Ge2HfO6Zr (space group P4/mmm); SevenNet-0 (machine-learned potential); Voigt–Reuss–Hill shear modulus: 48.33 GPa; Hill-averaged Young's modulus: 132.4 GPa; C11: 233.7 GPa; C12: 183.2 GPa; C13: 90.37 GPa; C33: 325.8 GPa
Ru3MnO8 (space group C2/m), +3% biaxial strain in the (001) plane; PBEsol; density of states within about 0.4 eV of the Fermi energy: 0.603 states/eV per atom; degree of spin polarisation around EF: 3.24 %; largest atomic spin magnetic moment: 2.581 μ_B
perovskite GdO3Sc, +1.6% strain applied along the [010] axis; PET-OMat-S (machine-learned potential); elastic strain energy: 1.577 meV/atom; longitudinal stress in uniaxial tension (+) or compression (−): 2.400 GPa
CoMoS2Se2, sheet, -3% uniaxial strain in its plane, at right angles to a shortest lattice vector; PBEsol; workfunction: 4.94 eV
CdF6Pt (space group R-3); HSE06@PBE; theoretical E_gap: 4.36 eV
GeSn (space group P6_3mc); PBE; shear sound speed (polycrystalline): 2.321 km/s; Debye temperature derived from elastic moduli: 247.2 K
NiPt3Si4 (space group Pm), under biaxial strain of -2% in the (001) plane; PBE; density of states within about 0.2 eV of the Fermi energy: 0.302 states/eV per atom; elastic strain energy: 10.34 meV/atom; mean biaxial stress (tension positive): -5.695 GPa
Ba2ZrTe4 (space group I4/mmm), -1.6% biaxial strain in the (001) plane; PBEsol; mean atomic volume: 36.6 Å^3/atom
B-phase O2V; LDA+U; magnetic moment: 0.33 μ_B/atom
C, sheet; r2SCAN (remark: without LO-TO splitting); ω_max(Γ): 1596 cm⁻¹
Cu2O (space group Pn-3m), -3% uniaxial strain along [111]; PET-MAD-S 1.6 (machine-learned potential); min. optical phonon freq. at Γ (imag. as negative): 57.70 cm⁻¹
MgSn2ZnO4 (space group P4/nmm), at 1 GPa; PBE+D3(BJ); cell parameter a: 3.866 Å; c-axis length: 15.32 Å; ρ: 5.672 g/cm3; mean NN distance: 2.065 Å; d_min(O–first shell): 1.995 Å; longest O–X distance (X = first-shell neighbor): 2.248 Å